magnesium iridium silicide MgIr3Si7 (R-3c), r2SCAN structure / PBEsol / G/A (ballistic) across (0001): 0.282 ×10¹⁵ S/m² / G/A (ballistic) across (10-10): 0.281 ×10¹⁵ S/m² / G/A (ballistic) across (11-20): 0.280 ×10¹⁵ S/m² / G/A (ballistic) across (10-11): 0.286 ×10¹⁵ S/m²
Heusler ScNi2Ga, r2SCAN structure / PBEsol / G/A (ballistic) across (001): 0.764 ×10¹⁵ S/m² / G/A (ballistic) across (110): 0.868 ×10¹⁵ S/m² / G/A (ballistic) across (111): 0.937 ×10¹⁵ S/m²
AlB2-type yttrium disilicide, r2SCAN structure / r²SCAN (remark: the lattice has imaginary phonons at 295 K in one or more functionals) / G/A (ballistic) across (0001): 0.678 ×10¹⁵ S/m² / G/A (ballistic) across (10-10): 1.03 ×10¹⁵ S/m² / G/A (ballistic) across (11-20): 1.05 ×10¹⁵ S/m² / G/A (ballistic) across (10-11): 0.907 ×10¹⁵ S/m²
cubic BaNbO3, r2SCAN structure / r²SCAN / G/A (ballistic) across (001): 0.437 ×10¹⁵ S/m² / G/A (ballistic) across (110): 0.500 ×10¹⁵ S/m² / G/A (ballistic) across (111): 0.513 ×10¹⁵ S/m²